r2SCAN+rVV10 run on Ba6RhP2Cl3 (#12) finished: ΔE(VB1–VB2) = 0.01 eV
r2SCAN run on alpha-NaVO3 finished: ΔE(VB1–VB2) = 0.00 eV
r2SCAN+rVV10 run on C16H30Si2 (#2) finished: ΔE(VB1–VB2) = 0.25 eV
r2SCAN run on Cs3AcNb2O8 (P-3m1) finished: ΔE(VB1–VB2) = 0.00 eV
r2SCAN+rVV10 run on Rb4ScSbCl12 (#123) finished: ΔE(VB1–VB2) = 0.11 eV
r2SCAN+rVV10 run on Ca3Ag2Br8 (#12) finished: ΔE(VB1–VB2) = 0.00 eV
r2SCAN+rVV10 run on Tl4TeCl2 (#122) finished: ΔE(VB1–VB2) = 0.00 eV
r2SCAN run on Rb2BeO2 (#14) finished: ΔE(VB1–VB2) = 0.00 eV
r2SCAN+rVV10 run on Cs6H2Br3Cl (#12) finished: ΔE(VB1–VB2) = 0.00 eV
r2SCAN+rVV10 run on CaAgBiSe3 (#11) finished: ΔE(VB1–VB2) = 0.19 eV
r2SCAN+rVV10 run on BaAgAsTe3 (#11) finished: ΔE(VB1–VB2) = 0.30 eV
r2SCAN+rVV10 run on AgInSnSe4 (#82) finished: ΔE(VB1–VB2) = 0.00 eV
r2SCAN+rVV10 run on C13H9ClN2O2S (#2) finished: ΔE(VB1–VB2) = 0.14 eV
r2SCAN run on LiNdTi2O6 (#26) finished: ΔE(VB1–VB2) = 0.00 eV
r2SCAN+rVV10 run on TlCaSbI6 (P312) finished: ΔE(VB1–VB2) = 0.61 eV
r2SCAN run on ZnBeS2 (#33) finished: ΔE(VB1–VB2) = 0.00 eV